amorphous In56Sn36Ge8 oxide | r2SCAN with HSE06's shift (remark: a learned potential made the glass) | refractive index at a wavelength of 633 nm 2.091
amorphous Si0.77N0.23 (2.402 g/cm3) | r2SCAN with HSE06's shift (remark: a learned potential made the glass; this method failed a lab check: refractive index) | refractive index at a wavelength of 633 nm 3.557